First-principles data

- hydroxylated (101) face of α-cristobalite SiO2 with 4.9 OH nm⁻² present as single silanols, band of the bend of OH bonded to Si (mixed with the Si-O stretch of OH bonded to Si; motion of the slab's own bonds; 3 modes per cell) at the reacting site before the step O-H* + Hf(OiPr)4 → O-Hf(OiPr)3* + iPrOH, in-plane cell area of 1.6 nm²: rev-vdW-DF2 (remark: such values missed their lab check in r2SCAN+rVV10) harmonic wavenumber (intensity-weighted mean) 977 cm-1